Calculated properties

Within optB86b-vdW, Li3Lu3Se5S in Cm (remark: doubtful: it includes the strain energy of another functional's geometry) is found to have an alloy formation enthalpy from the R-3m parent compounds LiLuS2 and LiLuSe2 of 3.592 meV/atom.